Simulation summary

carbon (C) [Fmmm, #69], freestanding sheet, 4 layers by LDA => energy of cleavage 0.1 J/m^2
FeCoO4 [P2/m], sheet, 2 layers by PBE+D3(BJ) => energy of cleavage 0.3 J/m^2
Mo<sub>2</sub>S<sub>3</sub>Se [Cm, #8], freestanding sheet, 1 layer by PBE+D3(BJ) => energy of cleavage 0.5 J/m^2
Mo<sub>2</sub>SSe<sub>3</sub> [P2/m, #10], freestanding sheet, 2 layers by r2SCAN+D3(BJ) => energy of cleavage 0.5 J/m^2
1T-tin(IV) selenide [P-3m1, #164], freestanding sheet, 2 layers by PET-OMAD-S+D3(BJ) (machine-learned potential) => energy of cleavage 0.6 J/m^2
Ge<sub>2</sub>SeTe [Pmc2<sub>1</sub>, #26], freestanding sheet, 2 layers by rev-vdW-DF2 (remark: doubtful: the cells may differ in a second way, such as a distortion that only some of them made, so their differences needn't come from the stated change) => energy of cleavage 0.4 J/m^2
Sb2STe2 [R3m], sheet, 2 layers by PBE+D3(BJ) => energy of cleavage 0.5 J/m^2
In2SeS [R3m], sheet, 1 layer by PET-OMAD-S+D3(BJ) (machine-learned potential) => energy of cleavage 0.5 J/m^2
Mo<sub>2</sub>S<sub>6</sub>W [Cm, #8], freestanding sheet, 1 layer by PBE+D3(BJ) => energy of cleavage 0.5 J/m^2
SSeZr [P6<sub>3</sub>mc, #186], freestanding sheet, 1 layer by PBE+D3(BJ) => energy of cleavage 0.4 J/m^2
indium monosulfide (InS) [P6<sub>3</sub>/mmc, #194], freestanding sheet, 3 layers by PET-OMAD-S+D3(BJ) (machine-learned potential) => energy of cleavage 0.5 J/m^2
Sb<sub>2</sub>SeTe<sub>2</sub> [Pm, #6], freestanding sheet, 2 layers by PBE+D3(BJ) => energy of cleavage 0.4 J/m^2
2H epsilon-gallium(II) selenide, freestanding sheet, 2 layers by PBE+D3(BJ) => energy of cleavage 0.3 J/m^2
CdI2-type magnesium iodide [P-3m1, #164], freestanding sheet, 2 layers by LDA => energy of cleavage 0.2 J/m^2
HfS<sub>4</sub>Zr [P2/m, #10], freestanding sheet, 1 layer by SevenNet-l3i5+D3(BJ) (machine-learned potential) => energy of cleavage 0.4 J/m^2
2H-lanthanum dibromide, freestanding sheet, 3 layers by LDA => energy of cleavage 0.1 J/m^2